Computed values

ruthenium monoaluminide in Pm3̄m, No. 221, (110) biaxial tension, equal in-plane strains, zero out-of-plane normal stress / r2SCAN meta-GGA (remark: run without spin, though a magnetic state lies lower at the highest stress; past the first instability in r2SCAN) / Ru-Al bond length (most elongated bond) under a biaxial strain of 8%: 2.788 Å / Ru-Al bond length (most elongated bond) under a biaxial strain of 10%: 2.840 Å / Ru-Al bond length (most elongated bond) under a biaxial strain of 11.1%: 2.868 Å / Ru-Al bond length (most elongated bond) under a biaxial strain of 12%: 2.891 Å / Ru-Al bond length (most elongated bond) under a biaxial strain of 13%: 2.917 Å / Ru-Al bond length (most elongated bond) under a biaxial strain of 14%: 2.943 Å